First-principles data

formula  symmetry  system  method  remark  result  experimental value
Zn2Ag4Ca  I4/mmm, no. 139  -  MACE-MPA-0 (machine-learned potential)  -  shear modulus (Hill average) 19.01 GPa; Young's modulus (Hill average) 51.65 GPa; elastic constant C11 81.46 GPa; elastic constant C12 59.49 GPa; elastic constant C13 34.83 GPa; elastic constant C33 126.6 GPa  -
Cs2NaAlBr5F  I4mm  -  LDA  -  volume 27.5 Å³ per atom  -
NiIr2La2  Immm, no. 71  biaxially strained by +4.5% in the (001) plane  LDA  -  density of states within about 0.2 eV of the Fermi level 0.544 states/eV per atom  -
alpha-GaAgO2  -  biaxially strained by -3% in the (0001) plane  PBEsol on HSE06 bands + spin-orbit coupling  -  electron mobility at 300 K (mean over directions) 212.9 cm²/(V s); electron mobility at 300 K (in the strained plane, on average) 150.7 cm²/(V s); electron mobility at 300 K (normal to the strained plane) 337.2 cm²/(V s); hole mobility at 300 K (mean over directions) 42.33 cm²/(V s); hole mobility at 300 K (in the strained plane, on average) 41.71 cm²/(V s); hole mobility at 300 K (normal to the strained plane) 43.57 cm²/(V s)  -
Ba3SrAg4Se6  Cm  -1% biaxial strain in the (100) plane  PBEsol  -  lowest optical phonon at the zone centre (negative if imaginary) 39.54 cm⁻¹  -
2H-CuScO2  -  shear strain of +1.12% between the [0001] and [11-20] directions  PBEsol  without LO-TO splitting  top optical phonon 740 cm⁻¹  -
AgAuTiMg  F-43m, no. 216  -  EAM (force field)  without LO-TO splitting  top optical phonon 287 cm⁻¹  -
PtMo2HfS8  C2/m, no. 12  -  HSE06  -  density of states within about 0.4 eV of the Fermi level 0.345 states/eV per atom  -
AgNiPt8  P2/m, no. 10  -  r2SCAN  -  calculated band gap 0.00 eV  -
Zn3HgCdSe5  Imm2, no. 44  -  PBEsol  -  energy of formation -0.54 eV per atom  -
Li2Rb2SeTe  P4mm, no. 99  -  r2SCAN  -  volume 29.5 Å³ per atom  -
In3BP4  P-4m2, no. 115  -  r2SCAN  without LO-TO splitting  top optical phonon 597 cm⁻¹  -
NiSi  Pmmn  -  PBEsol  -  density of states within about 0.2 eV of the Fermi level 0.276 states/eV per atom; mean Fermi velocity 5.874 10⁵ m/s  -
SrH2Se2  C2/m, no. 12  -  AFQMC  -  cohesive energy 3.237 eV/atom  -
AlCu5  Cmmm, no. 65  -  EAM (force field)  without LO-TO splitting  top optical phonon 289 cm⁻¹  -
AgF  I4/mmm  -  HSE06  doubtful  calculated smallest direct gap 2.602 eV  AgF (Fm-3m): smallest direct gap = 4.63 eV (single crystal, direct transition at zone centre)
InRhNbLi  F-43m, no. 216  -  PBE0  -  calculated band gap 1.71 eV  -
Sr3BaH4P4  Imm2, no. 44  -  MS-PBEl  -  volume 24.2 Å³ per atom  -
Sc3RuAg2  P4/mmm  -1% uniaxial strain along [001]  PBEsol  -  volume 18.1 Å³ per atom  -
NiGaP  F-43m  -  SOGGA11  -  energy of formation -0.33 eV per atom  -
MoV  Cmmm, no. 65  -  LAK  -  density of states within about 0.2 eV of the Fermi level 0.946 states/eV per atom; mean Fermi velocity 4.797 10⁵ m/s  -
Au2In2SnSb  P-4m2  -  PBEsol  -  energy of formation -0.15 eV per atom  -
In3BP3Sb  P3m1, no. 156  -  PET-OMAD-S (machine-learned potential)  -  volume 23.6 Å³ per atom  -
KHSe  I4mm, no. 107  -  vdW-DF2  -  mean electron mass 0.36 electron masses  -